Within HSE06, the (11-20) surface plane of rhombohedral MgHg3ZnTe5 [R3m, no. 160] (4.5 Å slab) is found to have an average nearest-neighbor distance ⟨d_NN⟩ of 2.699 Å, a slab thickness between the outermost nuclei of 2.877 Å and a smallest interatomic separation of 2.583 Å.
Within HSE06, rhombohedral Ca2MgV2O8 [R-3m, no. 166] (remark: doubtful: the cell and its end members may not have kept one structure) is found to have a mixing enthalpy with respect to R-3m Ca3V2O8 and R-3m Mg3V2O8 of 55.91 meV per atom.
tetragonal Sc2SbTe [P4/mmm, no. 123] was studied in HSE06, where its D(E) averaged from about 0.2 eV below to about 0.2 eV above E_F equals 0.397 states/eV per atom and its mean carrier speed at the Fermi energy equals 6.648 10⁵ m/s.
The (100) surface plane of tetragonal MgNi2P2 [I4/mmm, no. 139] (11.5 Å slab) was studied in MACE-MPA-0 (machine-learned potential), where its surface energy σ equals 0.88 J/m².
A neutral missing Ni atom (v_Ni) in tetragonal NiAl5 [I4/mcm, no. 140] (Ni-rich limit, 48-atom supercell) was studied in SevenNet-l3i5 (machine-learned potential), where its energy of formation equals 2.49 eV.
Within PBEsol, rhombohedral Hf3Ti4C2N5 [R3m, no. 160] is found to have a D(E) averaged from about 0.4 eV below to about 0.4 eV above E_F of 0.326 states/eV per atom.
The (10-10) surface plane of trigonal IrRhPd [P-3m1, no. 164] (9.4 Å slab) was studied in r2SCAN+SOC (remark: doubtful: it includes the strain energy of another functional's geometry), where its surface energy σ equals 2.38 J/m².
The (100) surface plane of orthorhombic CsGaP [Immm, no. 71] (3.8 Å slab) was studied in r2SCAN+D3(BJ)-ATM+SOC (remark: doubtful: it includes the strain energy of another functional's geometry), where its surface energy σ equals 0.54 J/m².